{"compound": "w-AlN:(Si,C) with Si substituting 8.33% of cations and C substituting 8.33% of anions", "system": "zero stress, single Al44Si4C4N44 SQS, homogeneous polarization switching via the nonpolar h-BN-like phase", "method": "DFT-LDA", "remark": "not checked against measurements", "barrier height for polarization switching [meV per formula unit]": 235.6, "energy of the polarization-reversed state with respect to the starting state, for a fixed dopant arrangement [meV per formula unit]": 16.2, "Psp (half the switching charge along c) [μC/cm2]": 139.4}
{"compound": "polar orthorhombic (Pca21) ZrO2", "system": "(011) film under +1% biaxial strain, lowest of the unconstrained polarization-reversal paths found, 32 f.u. reversed", "method": "HSE06 on r²SCAN+rVV10 geometries", "remark": "not checked against measurements; the saddle is unconfirmed", "barrier height for polarization switching [meV per formula unit]": 16.1}
{"compound": "polar orthorhombic (Pca21) ZrO2 with Sr on 6.25% of the cation sites and Nb on 12.5% of the cation sites", "system": "fully relaxed, one Zr26Nb4Sr2O64 SQS, uniform switching through the tetragonal P4_2/nmc structure", "method": "HSE06 on r²SCAN+rVV10 geometries", "remark": "not checked against measurements; the tetragonal structure is distorted", "barrier height for polarization switching [meV per formula unit]": 24.7}
{"compound": "Pca2₁ HfO2 with an uncompensated oxygen-vacancy concentration of 3.12% of the O sublattice", "system": "(001)-oriented film under +2% in-plane biaxial strain, Hf32O62 cell, homogeneous polarization reversal in which the polar layers become spacers and the spacers become polar", "method": "r2SCAN meta-GGA", "remark": "not checked against measurements", "barrier height for polarization switching [meV per formula unit]": 28.2, "energy of the polarization-reversed state with respect to the starting state, for a fixed dopant arrangement [meV per formula unit]": 17.9, "Psp (half the switching charge along c) [μC/cm2]": 44.5}
{"compound": "Hf0.5Zr0.5O2:Se in the polar Pca21 orthorhombic phase, 3.12% anion-site substitution", "system": "zero external stress, one special quasi-random Hf16Zr16O62Se2 cell, domain-wall-free switching with interchange of the spacer and polar layers", "method": "DFT (PBEsol)", "remark": "not checked against measurements", "barrier height for polarization switching [meV per formula unit]": 104.5, "energy of the polarization-reversed state with respect to the starting state, for a fixed dopant arrangement [meV per formula unit]": 43.6, "Psp (half the switching charge along c) [μC/cm2]": 58.7}
{"compound": "Sn-substituted Pca2₁ HfO2, 6.25% of cation sites", "system": "(001) film, equibiaxial strain +2%, one SQS realization (Hf30Sn2O64), lowest unconstrained path found for polarization switching in 32 f.u.", "method": "DFT-LDA", "remark": "not checked against measurements; the path passes a structure below both polar states; its saddle is one of uniform reversal", "barrier height for polarization switching [meV per formula unit]": 16.7}
{"compound": "lanthanum-doped HfO2 in the polar Pca2_1 phase, La on 6.25% of cation sites with compensating V_O on 1.56% of O sites", "system": "(001) film, equibiaxial strain -3%, one SQS realization (Hf30La2O63), lowest unconstrained path found for polarization switching in 32 f.u.", "method": "DFT-LDA", "remark": "not checked against measurements; the path passes a structure below both polar states", "barrier height for polarization switching [meV per formula unit]": 26.1}
{"compound": "La/H co-substituted polar orthorhombic ZrO2, La at 3.12% of the cation sublattice and H at 1.56% of the anion sublattice", "system": "zero external stress, one special quasi-random Zr31LaO63H cell, domain-wall-free switching with interchange of the spacer and polar layers", "method": "HSE06 on r²SCAN+rVV10 geometries", "remark": "not checked against measurements", "barrier height for polarization switching [meV per formula unit]": 46.9}
{"compound": "Si-substituted Pca2₁ Hf0.75Zr0.25O2, 3.12% of cation sites", "system": "zero external stress, single Hf23Zr8SiO64 SQS cell, lowest-lying free (unconstrained) switching path found, 32-f.u. cell", "method": "DFT-LDA", "remark": "not checked against measurements", "barrier height for polarization switching [meV per formula unit]": 24.4}
{"compound": "wurtzite GaN with 12.5% Be and 12.5% Ti on the cation sublattice", "system": "zero stress, single Ga36Be6Ti6N48 SQS, homogeneous polarization switching via the nonpolar h-BN-like phase", "method": "DFT-LDA", "remark": "not checked against measurements", "barrier height for polarization switching [meV per formula unit]": 328.1, "energy of the polarization-reversed state with respect to the starting state, for a fixed dopant arrangement [meV per formula unit]": 1.3, "Psp (half the switching charge along c) [μC/cm2]": 136.4}
{"compound": "polar orthorhombic (Pca21) Hf0.5Zr0.5O2 with Sn on 6.25% of the cation sites", "system": "(001) film at +2% biaxial strain, one quasi-random Hf15Zr15Sn2O64 cell, uniform polarization reversal with the polar and spacer layers swapping roles", "method": "r2SCAN meta-GGA", "remark": "not checked against measurements", "barrier height for polarization switching [meV per formula unit]": 5.3, "energy of the polarization-reversed state with respect to the starting state, for a fixed dopant arrangement [meV per formula unit]": 0.0, "Psp (half the switching charge along c) [μC/cm2]": 38.7}
{"compound": "polar orthorhombic (Pca21) Hf0.5Zr0.5O2 with Ti on 12.5% of the cation sites", "system": "(001) film at +2% biaxial strain, one quasi-random Hf14Zr14Ti4O64 cell, uniform polarization reversal with the polar and spacer layers swapping roles", "method": "r²SCAN+rVV10", "remark": "not checked against measurements; the path passes a structure below both polar states", "barrier height for polarization switching [meV per formula unit]": 1.4}
{"compound": "wurtzite GaN with 4.17% Li and 4.17% P on the cation sublattice", "system": "zero external stress, single Ga44Li2P2N48 SQS cell, lowest-lying free (unconstrained) switching path found, 48-f.u. cell", "method": "DFT-LDA", "remark": "not checked against measurements", "barrier height for polarization switching [meV per formula unit]": 116.6}
{"compound": "wurtzite GaN with Li on 12.5% of the cation sites and Zr on 25% of the cation sites", "system": "stress-free, one quasi-random Ga30Zr12Li6N48 cell, uniform polarization reversal through the layered hexagonal structure", "method": "r2SCAN meta-GGA", "remark": "not checked against measurements", "barrier height for polarization switching [meV per formula unit]": 155.1, "energy of the polarization-reversed state with respect to the starting state, for a fixed dopant arrangement [meV per formula unit]": -3.2, "Psp (half the switching charge along c) [μC/cm2]": 108.8}
{"compound": "wurtzite-structure ZnS with 33.3% of its cation sites occupied by Mg", "system": "zero stress, single Zn32Mg16S48 SQS, homogeneous polarization switching via the nonpolar h-BN-like phase", "method": "DFT (PBEsol)", "remark": "not checked against measurements", "barrier height for polarization switching [meV per formula unit]": 235.3, "energy of the polarization-reversed state with respect to the starting state, for a fixed dopant arrangement [meV per formula unit]": 0.1}
{"compound": "wurtzite AlN with 12.5% Be and 12.5% Ti on the cation sublattice", "system": "zero external stress, single Al36Be6Ti6N48 SQS cell, lowest-lying free (unconstrained) switching path found, 48-f.u. cell", "method": "r2SCAN meta-GGA", "remark": "not checked against measurements", "barrier height for polarization switching [meV per formula unit]": 64.0}
{"compound": "polar orthorhombic (Pca21) Hf0.5Zr0.5O2 with Al on 6.25% of the cation sites and W on 3.12% of the cation sites", "system": "zero external stress, single Zr15Hf14Al2WO64 SQS cell, lowest-lying free (unconstrained) switching path found, 32-f.u. cell", "method": "DFT-LDA", "remark": "not checked against measurements; may be too low; the saddle is unconfirmed", "barrier height for polarization switching [meV per formula unit]": 23.8}
{"compound": "polar orthorhombic (Pca21) Hf0.5Zr0.5O2 with Y on 12.5% of the cation sites and Mo on 6.25% of the cation sites", "system": "stress-free, one quasi-random Hf13Zr13Y4Mo2O64 cell, uniform polarization reversal with the polar and spacer layers swapping roles", "method": "r2SCAN meta-GGA", "remark": "not checked against measurements", "barrier height for polarization switching [meV per formula unit]": 22.1, "energy of the polarization-reversed state with respect to the starting state, for a fixed dopant arrangement [meV per formula unit]": 4.0, "Psp (half the switching charge along c) [μC/cm2]": 43.8}
{"compound": "gadolinium-doped HfO2 in the polar Pca2_1 phase, Gd on 6.25% of cation sites with compensating V_O on 1.56% of O sites", "system": "(111) film, equibiaxial strain -1%, one SQS realization (Hf30Gd2O63), lowest unconstrained path found for polarization switching in 32 f.u.", "method": "r²SCAN+rVV10", "remark": "not checked against measurements", "barrier height for polarization switching [meV per formula unit]": 42.3}
{"compound": "wurtzite GaN with 8.33% Ca and 8.33% Zr on the cation sublattice", "system": "(0001) film, equibiaxial strain +2%, one SQS realization (Ga40Ca4Zr4N48), lowest unconstrained path found for polarization switching in 48 f.u.", "method": "r2SCAN meta-GGA", "remark": "not checked against measurements", "barrier height for polarization switching [meV per formula unit]": 77.9}
{"compound": "Sc/H co-substituted polar orthorhombic ZrO2, Sc at 3.12% of the cation sublattice and H at 1.56% of the anion sublattice", "system": "fully relaxed, one Zr31ScO63H SQS, uniform switching through the tetragonal P4_2/nmc structure", "method": "DFT-LDA", "remark": "not checked against measurements", "barrier height for polarization switching [meV per formula unit]": 37.4, "energy of the polarization-reversed state with respect to the starting state, for a fixed dopant arrangement [meV per formula unit]": 3.1, "Psp (half the switching charge along c) [μC/cm2]": 55.0}
{"compound": "wurtzite AlN with 4.17% Sr and 4.17% Ti on the cation sublattice", "system": "zero stress, single Al44Sr2Ti2N48 SQS, homogeneous polarization switching via the nonpolar h-BN-like phase", "method": "r²SCAN+rVV10", "remark": "not checked against measurements", "barrier height for polarization switching [meV per formula unit]": 239.9, "energy of the polarization-reversed state with respect to the starting state, for a fixed dopant arrangement [meV per formula unit]": 8.7, "Psp (half the switching charge along c) [μC/cm2]": 130.6}
{"compound": "wurtzite AlN with 16.7% Mg and 16.7% Si on the cation sublattice", "system": "(0001) thin film, in-plane biaxial strain -3%, one Al32Mg8Si8N48 quasirandom supercell, homogeneous ferroelectric switching along the path through the planar h-BN-like configuration", "method": "r²SCAN+rVV10", "remark": "not checked against measurements", "barrier height for polarization switching [meV per formula unit]": 646.4, "energy of the polarization-reversed state with respect to the starting state, for a fixed dopant arrangement [meV per formula unit]": 0.6, "Psp (half the switching charge along c) [μC/cm2]": 149.2}
{"compound": "polar orthorhombic (Pca21) HfO2 with Sc on 6.25% of the cation sites and compensating vacancies on 1.56% of the O sites", "system": "(001) film at -2% biaxial strain, one quasi-random Hf30Sc2O63 cell, lowest unconstrained path found for polarization reversal in 32 formula units", "method": "r2SCAN meta-GGA", "remark": "not checked against measurements; the path passes a structure below both polar states", "barrier height for polarization switching [meV per formula unit]": 28.8}